Crystal & Symmetry & Functional & Remark & Result \\
\hline
HfRh2Fe & P4/mmm & PBEsol & not the ground state & density of states within about 0.2 eV of the Fermi energy 1.079 states/eV per atom; average band velocity magnitude at E$_F$ 2.977 10⁵ m/s; spin polarization P close to the Fermi level -50.47 %; maximum local spin moment 2.899 μ_B \\
AgAu$_2$LaZn$_2$ & P$\bar{3}$m1 & HSEsol & - & density of states within about 0.2 eV of the Fermi energy 0.470 states/eV per atom \\